formula; system; theory; remark; oxygen-17 quadrupolar coupling C_Q [MHz]
InGaZnO4 (amorphous, low density, 4.75 g/cm³); "O atom (bonded to 3 In and 1 Ga; 3.59 Å from the defect) at interstitial H (charge -1; as a hydroxyl; nearest metals In at 2.7 Å, In at 2.8 Å, In at 2.8 Å, Ga at 2.8 Å and Ga at 2.9 Å)"; HSE06 on r²SCAN geometries; "such values missed their lab check; a learned potential made the glass; it may ionize in a larger cell; metals trap two of the electrons, and in HSE06 such forms are almost never as stable as charge +1; includes a lasting rearrangement of the glass; the sign means little, as η is near 1"; -0.83